Relaxed structures from a DFT study of an ordered monolayer of the sulfonic acid C8H18O3S (R-SO3H → RSO3* + H*, R = octyl, H* on a surface anion) on bare GaN(10-10)

They can include metastable forms, forms that only their symmetry keeps from distorting, and reference structures, such as a clean host or a free molecule. Many lattices were held, and may come from another functional. Learned potentials proposed many of the starting structures, and made any amorphous part.

A slab (16 C, 40 Ga, 36 H, 40 N, 6 O and 2 S atoms), relaxed in rev-vdW-DF2 with the first 40 atoms held:
140
Lattice="-13.6372 -1.5158 0 -0.3234 -6.0632 0 0 0 42" pbc="T T F"
N -5.444 -6.62 1
N -13.497 -5.104 1
N -2.652 -5.104 1
N -10.705 -3.588 1
N -7.912 -2.072 1
Ga -12.642 -6.679 1.248
Ga -9.85 -5.163 1.248
Ga -7.057 -3.647 1.248
Ga -4.265 -2.131 1.248
Ga -1.473 -0.616 1.248
Ga -4.343 -5.317 1.797
Ga -12.396 -3.802 1.797
Ga -1.551 -3.802 1.797
Ga -9.604 -2.286 1.797
Ga -6.812 -0.77 1.797
N -10.855 -6.64 1.881
N -8.063 -5.125 1.881
N -5.271 -3.609 1.881
N -13.324 -2.093 1.881
N -2.479 -2.093 1.881
N -4.051 -5.856 3.729
N -12.104 -4.341 3.729
N -1.259 -4.341 3.729
N -9.312 -2.825 3.729
N -6.519 -1.309 3.729
Ga -11.179 -6.043 3.779
Ga -0.334 -6.043 3.779
Ga -8.387 -4.527 3.779
Ga -5.595 -3.012 3.779
Ga -2.803 -1.496 3.779
N -12.261 -7.38 4.649
Ga -5.745 -6.065 4.622
N -9.469 -5.864 4.649
Ga -2.953 -4.549 4.622
N -6.677 -4.348 4.649
Ga -11.006 -3.033 4.622
Ga -0.161 -3.033 4.622
N -3.885 -2.832 4.649
Ga -8.214 -1.517 4.622
N -1.093 -1.316 4.649
Ga -12.566 -6.818 6.523
N -5.455 -6.617 6.497
Ga -9.772 -5.295 6.512
N -13.497 -5.096 6.512
N -2.651 -5.11 6.488
Ga -6.98 -3.791 6.516
N -10.706 -3.58 6.494
Ga -4.195 -2.266 6.511
N -7.907 -2.071 6.494
Ga -1.389 -0.764 6.523
N -10.858 -6.604 7.431
Ga -4.357 -5.292 7.394
N -8.079 -5.109 7.436
Ga -12.403 -3.759 7.411
Ga -1.569 -3.801 7.412
N -5.282 -3.573 7.438
Ga -9.609 -2.26 7.403
N -13.34 -2.055 7.449
N -2.497 -2.087 7.427
Ga -6.824 -0.759 7.433
N -4.049 -5.876 9.232
Ga -11.215 -6.086 9.304
Ga -8.317 -4.521 9.311
N -1.269 -4.37 9.335
N -12.084 -4.347 9.318
Ga -5.634 -3.069 9.328
N -9.3 -2.836 9.251
Ga -2.76 -1.497 9.293
N -6.522 -1.332 9.339
Ga -13.609 -1.523 9.402
Ga -0.24 -2.895 9.973
Ga -5.778 -5.976 10.107
Ga -2.999 -4.567 10.142
Ga -11.037 -2.924 10.106
N -3.871 -2.856 10.145
N -12.249 -7.357 10.222
N -9.458 -5.866 10.158
N -6.677 -4.353 10.232
Ga -8.246 -1.519 10.156
N -1.111 -1.306 10.202
H -9.601 -5.542 11.125
H -4.018 -2.551 11.117
O -4.704 -0.625 11.838
O -10.381 -3.457 11.953
O -3.219 -4.993 12.065
O -8.373 -2.005 12.078
H -11.223 -6.786 12.182
S -4.083 -5.995 12.798
S -9.574 -2.53 12.84
H -5.837 -4.501 13.146
C -10.928 -7.177 13.173
H -13.394 -5.928 13.174
H -12.433 -2.239 13.43
O -3.003 -0.878 13.572
H -10.275 -6.461 13.701
C -5.175 -5.049 13.843
C -11.856 -1.468 13.972
O -9.189 -3.169 14.069
C -13.053 -6.288 14.165
H -5.894 -0.854 14.184
H -4.554 -4.327 14.394
H -1.941 -3.47 14.36
H -7.857 -5.062 14.459
H -1.243 -5.84 14.615
H -12.442 -5.472 14.6
C -5.946 -6.01 14.756
H -11.573 -1.891 14.951
C -0.621 -5.042 15.062
C -7.228 -5.389 15.303
C -1.479 -3.801 15.31
H -5.283 -6.339 15.574
H -0.835 -2.962 15.638
H -3.954 -2.56 15.606
H -7.877 -1.235 15.591
H -9.924 -5.423 15.797
H -7.001 -4.471 15.877
H -13.901 -6.951 16.033
H -3.163 -4.926 16.082
C -8.015 -6.373 16.171
C -2.564 -4.036 16.363
C -3.49 -2.837 16.57
C -9.35 -5.812 16.661
H -10.04 -1.656 16.746
H -2.884 -1.958 16.861
H -7.403 -6.677 17.042
H -12.08 -5.863 17.031
H -9.17 -4.935 17.311
H -2.085 -4.298 17.326
H -5.193 -3.962 17.345
C -10.193 -6.846 17.407
C -4.571 -3.094 17.62
H -5.241 -2.228 17.738
C -11.539 -6.304 17.889
H -12.29 -2.14 17.856
H -9.3 -1.17 18.273
C -12.408 -7.372 18.552
H -11.365 -5.471 18.595
H -4.124 -3.31 18.604
H -13.376 -6.965 18.883
H -11.58 -1.736 19.435
